DFT results

crystal	symmetry	case	expt.	method	remark	result
MgHgS2	R3m, #160	-0.8% axial strain in the [11-20] direction	-	LDA	-	unit cell dimension a 4.067 Å; length of lattice vector c 19.61 Å; density ρ 5.155 g cm⁻³; average distance from each atom to its closest neighbor 2.450 Å; minimum distance from S to its nearest neighbors 2.426 Å; longest S bond length in the first coordination shell 2.521 Å
WSeTe	-	isolated sheet	-	HSE06@PBE	-	calculated minimum direct band gap 1.989 eV
YGa2N3	P21/m, #11	-	-	PET-OMat-S (machine-learned potential)	without LO-TO splitting	highest-frequency Γ mode without LO–TO splitting 713 cm-1
orthorhombic tridymite (SiO2)	C2221	-	SiO2 (phase not stated): band gap = 8.6 eV (bulk)	SCAN	-	calculated energy band gap 5.99 eV
K2Te	Fm-3m, #225	+3.6% shear deformation between [001] and [110]	-	HSE06@PBE	-	calculated energy band gap 2.77 eV
bixbyite In2O3	Ia-3, #206	under biaxial strain of -3% in the (001) plane	-	GGA-PBEsol	doubtful: two programs disagree under PBEsol	E(ε) − E(0) 19.09 meV atom⁻¹
GaB4P4As	R3m, #160	-	-	SevenNet-0 (machine-learned potential)	-	bulk modulus K 124 GPa
SnGeSe4	P2/m, #10	-1% axial strain in the [001] direction	-	PBE+D3(BJ)	-	cell volume per atom 23.7 Å3/atom
Sc3AlN4	R-3m, #166	-2% axial strain in the [11-20] direction	-	PET-OMAD-S (machine-learned potential)	-	E(ε) − E(0) 5.207 meV atom⁻¹; uniaxial stress (tension positive) -8.109 GPa
AuSn2	Fm-3m, #225	-	-	PW91	doubtful	mean carrier speed at the Fermi energy 9.243 10⁵ m/s
InVTe4	P-6m2, #187	spins antiparallel between neighbouring (0001) planes	-	LDA	-	total magnetic moment per atom 0.00 μ_B/atom
NiS	P63/mmc, #194	with the lattice vectors of NiSe	-	r²SCAN	-	average distance from each atom to its closest neighbor 2.485 Å; ⟨dNN⟩ (S site, 6-fold coordination) 2.485 Å
KLaTi2O6	Amm2, #38	with the lattice vectors of KLaZr2O6	-	LDA	-	calculated minimum direct band gap 2.913 eV
Ga6P5As	Pmm2, #25	-	-	GFN1-xTB (tight binding)	-	cell volume per atom 22.7 Å3/atom
GaPO4	I-4, #82	-	-	MACE-MPA-0 (machine-learned potential)	-	bulk modulus K 24 GPa
L11 PtCu	-	under biaxial strain of +1% in the (0001) plane	-	GGA-PBEsol	-	mean carrier speed at the Fermi energy 7.144 10⁵ m/s; E(ε) − E(0) 3.082 meV atom⁻¹; mean in-plane normal stress in the tension-positive convention 3.887 GPa